DFT results

Al(EtCp)I2 adsorbed on Al/Co-terminated CoAl(110) by rev-vdW-DF2 (remark: a bond is so stretched that an adsorbate may be little more than its pieces; some starts fell apart, so it may be short-lived) => minimum adsorbate–surface Al–Co distance 2.31 Å, shortest bond between an Al atom of the adsorbate and an Al atom of the surface 2.57 Å, minimum adsorbate–surface C–Co distance 2.05 Å, minimum adsorbate–surface C–Al distance 2.32 Å, minimum adsorbate–surface I–Co distance 2.60 Å, minimum adsorbate–surface I–Al distance 3.04 Å